With r²SCAN, we obtain for GdNiZn(11-21) surface in P-62m (terminated by 2 Ni, with 2 Gd beneath) an electron work function of 3.20 eV.
With r²SCAN, we obtain for the (10-11) surface of Mg3Sn in P63/mmc (ending in 2 Mg over MgSn) an electron work function of 3.59 eV.